Computed values

a mean-field microkinetic model on optB88-vdW//rev-vdW-DF2 (worse than guessing on published processes) gives thermal ALD of Cu on Cu(111) from [Cu(Me-amd)]2, then O2, then H2 (doses: 10 Pa for 2 s then 100 Pa for 10 s then 100 Pa for 10 s, with 5 s purges, Me-amd: N,N'-dimethylacetamidinate) (remark: this model missed its lab check; the precursor already loosens a ligand as it lands; the model has no sink for the precursor's carbon, so any that stays limits growth; saturation is unsure, as dense layers rebuild the surface; unlimited, CVD-like growth from an endless supply of gas) a net number of Cu atoms deposited per unit area per cycle at 200 °C of 36 atoms/nm², a net number of Cu atoms deposited per unit area per cycle at 300 °C of 5900 atoms/nm² and a net number of Cu atoms deposited per unit area per cycle at 400 °C of 170000 atoms/nm².